Computed values

With r²SCAN+rVV10, we obtain for R3m NiS (02-21) on a P4<sub>2</sub>/mcm AgTaF<sub>6</sub> (110) substrate a d<sub>min</sub> (film–substrate) of 2.11 Å and an interface dipole Δ of -0.86 eV.